We ran DFT-HSE06 on CuMg2AlSe4 (I-4, no. 82) and found that its calculated minimum direct band gap is 2.68 eV, its density is 3.92 g/cc and its signed distance to the hull of all other phases (positive above) is 12 meV atom⁻¹.